Calculated properties

HSE06 predicts that the point defect Al_{Mg} in ordered Mg0.5Zn0.5Se (Pmn21) has a (+1/0) thermodynamic transition level above the valence band edge of 2.97 eV and a (+1/0) thermodynamic transition level below the conduction band edge of 0.04 eV.
HSE06 gives the point defect P_{i} in ferroelectric orthorhombic HfO2 a (−1/−3) thermodynamic transition level above the valence band edge of 4.32 eV and a (−1/−3) thermodynamic transition level below the conduction band edge of 1.76 eV.